Calculated properties

[PET-OMAD-S (machine-learned potential)] (11-20) yttrium cobaltite surface (space group No. 167), slab thickness = 8.0 Å: surface energy σ = 1.27 J m-2
[RPBE] (010) Nb2AsP surface (space group No. 44), slab thickness = 5.1 Å (remark: doubtful: it includes the strain energy of another functional's geometry): surface energy σ = 2.27 J m-2
[r2SCAN] ZrO2 (space group Pnma), (010) surface, 6.0 Å film (remark: doubtful: it includes the strain energy of another functional's geometry): surface energy σ = 0.56 J m-2 [experiment: ZrO2 (monoclinic, P21/c): mean surface energy 3.4 J/m² (surface enthalpy, anhydrous surface, averaged over facets, calorimetry on nanoparticles)]
[MACE-MPA-0 (machine-learned potential)] (001) Au2Ti surface (space group No. 139), slab thickness = 4.2 Å: surface energy σ = 1.14 J m-2
[PET-OMat-S (machine-learned potential)] (11-20) indium nitride surface, slab thickness = 5.3 Å: surface energy σ = 1.30 J m-2
[PBEsol] (001) Hg2Mg surface (space group No. 12), slab thickness = 20.3 Å (remark: doubtful: the cells may differ in a second way, such as a distortion that only some of them made, so their differences needn't come from the stated change): surface energy σ = 0.69 J m-2
[PBEsol] (11-20) Al2PSb surface (space group No. 160), slab thickness = 8.2 Å: surface energy σ = 0.62 J m-2
[LDA] monoclinic HfO2 (space group P21/c), (001) surface, 10.5 Å film (remark: doubtful: it includes the strain energy of another functional's geometry): surface energy σ = 2.01 J m-2
[PBE] Cs2O (space group R-3m), (11-20) surface, 4.3 Å film: surface energy σ = 0.08 J m-2
[MACE-MPA-0+D3(BJ) (machine-learned potential)] (001) θ-alumina surface (space group No. 12), slab thickness = 16.4 Å: surface energy σ = 1.75 J m-2 [experiment: Al2O3 (phase not stated): mean surface energy 0.905 J/m² (polycrystal)]
[Buckingham (force field)] TiO2 (space group Pnma), (010) surface, 9.2 Å film (remark: doubtful): surface energy σ = 0.93 J m-2 [experiment: TiO2 (rutile, P42/mnm): mean surface energy 2.2 J/m² (anhydrous surface)]
[PBEsol] (100) C54 titanium disilicide surface (space group No. 70), slab thickness = 5.9 Å: surface energy σ = 2.37 J m-2
[PBEsol] (11-20) In5As2Sb3 surface (space group No. 160), slab thickness = 4.5 Å: surface energy σ = 0.38 J m-2
[PET-OMat-S (machine-learned potential)] (100) Bi2Th surface (space group No. 129), slab thickness = 11.3 Å: surface energy σ = 0.80 J m-2
[PBEsol] Li4SrP2 (space group R-3m), (10-10) surface, 3.7 Å film: surface energy σ = 0.88 J m-2
[PBEsol] CdZnS2 (space group R3m), (11-20) surface, 9.9 Å film: surface energy σ = 0.41 J m-2
[PBEsol] (10-10) alpha-quartz silica surface, slab thickness = 11.4 Å: surface energy σ = 2.53 J m-2 [experiment: surface energy 1 J/m² (quartz, single crystal, (10-10) face)]
[PBEsol] (100) zirconium titanate surface (space group No. 119), slab thickness = 7.8 Å (remark: doubtful: it includes the strain energy of another functional's geometry): surface energy σ = 0.69 J m-2
[PBEsol] (10-10) ruthenium surface, slab thickness = 11.8 Å (remark: doubtful: it includes the strain energy of another functional's geometry): surface energy σ = 3.37 J m-2
[PET-MAD-S 1.6+D3(BJ) (machine-learned potential)] (100) GaCu2BSe4 surface (space group No. 82), slab thickness = 10.8 Å: surface energy σ = 1.09 J m-2
[PBEsol] FePtNi2 (space group Imma), (110) surface, 6.3 Å film: surface energy σ = 2.11 J m-2
[PBE] (110) magnesium oxide surface, slab thickness = 6.0 Å: surface energy σ = 2.08 J m-2 [experiment: MgO (Fm-3m): surface energy 1.2 J/m² (experimental)]
[MEAM (force field)] (11-20) Co6Fe surface (space group No. 166), slab thickness = 4.9 Å: surface energy σ = 2.13 J m-2
[PBEsol] (11-20) GaInNAs surface (space group No. 156), slab thickness = 5.6 Å: surface energy σ = 0.70 J m-2